RPBE gives Cu grain-boundary diffusion in the Σ = 11 (113)[1-10] symmetric tilt GB of FCC Rh (remark: the same calculation in r2SCAN missed its lab check) a segregation energy from the Rh lattice interior, most stable bulk site as reference (negative = stable segregation) of -0.12 eV.

RPBE gives Ir diffusion along the coincidence interface of Rh(111) with Al-terminated α-Al2O3(0001) (lattices matched 3:1 by surface cells, in-plane rotation 30°, Al2O3 lattice strained to fit by -2.2% and -2.2%) (remark: the same calculation in r2SCAN missed its lab check; an idealized interface; the cell's two interfaces act on each other across the thin layer) a segregation energy from the Rh lattice interior, most stable bulk site as reference (negative = stable segregation) of -0.04 eV.

r2SCAN meta-GGA gives carbon diffusion along the CSL heterointerface of Rh(111) and N-terminated TaN(0001) in the WC structure (lattices matched 16:13 by surface cells, in-plane rotation 13.9°, TaN lattice strained to fit by 1.5% and 1.5%) (remark: this method missed its lab check; an idealized interface) a segregation energy from the Rh lattice interior, most stable bulk site as reference (negative = stable segregation) of -0.28 eV.

r2SCAN meta-GGA predicts that O diffusion along the coincidence interface of Rh(111) with N-terminated wurtzite AlN(000-1) (lattices matched 4:3 by surface cells, in-plane rotation 30°, AlN lattice strained to fit by -0.1% and -0.1%) (remark: this method missed its lab check; an idealized interface; metastable, as the host can rebuild around the defect) has a segregation energy from the Rh lattice interior, most stable bulk site as reference (negative = stable segregation) of -1.32 eV.